Simulation summary

gaseous Ru(OAc)3⁺, cation of: tris(acetato)ruthenium by ωB97M-V//ωB97X-D3(BJ) → ground-state spin multiplicity (2S + 1) 3